formula  symmetry  functional  ε(0)
Y₂MgSiO₆  R3̄  DFT-PBEsol  28.6